DFT-PBE run on ordered W₀.₇₅Mo₀.₂₅B₂ (P3m1, trigonal), under uniaxial strain of +1.6% in the [0001] direction, other dimensions fixed finished: near-Fermi-level density of states (DOS, window half-width ≈ 0.4 eV) = 0.302 states/eV per atom, ΔE vs. the undeformed cell = 4.798 meV/atom, axial stress under uniaxial loading (tensile positive) = 10.29 GPa
r2SCAN+rVV10 run on SnCdS2 (P4mm), at 2 GPa (remark: doubtful) finished: near-Fermi-level density of states (DOS, window half-width ≈ 0.4 eV) = 0.120 states/eV per atom